Computed values

Crystal, Symmetry, System, Functional, Remark, Result
Fe2V2O7, C2/c, -, PBEsol+DMFT, -, computed band gap 1.23 eV
InSbS2, R3m, -0.75% biaxial strain in the (0001) plane, r²SCAN+rVV10, -, "hole mass (harmonic mean over directions) 0.502 m_e; energy relative to the unstrained cell 0.678 meV/atom; mean in-plane stress, positive in tension -0.578 GPa"
ZnTlGaSe2Te2, C2, -, DFT (LDA), doubtful: the gap is so narrow that the bands may be inverted, mean electron effective mass 0.17 electron masses
Ge2BiNbO6, R3, -, rev-vdW-DF2, -, formation energy -1.76 eV per atom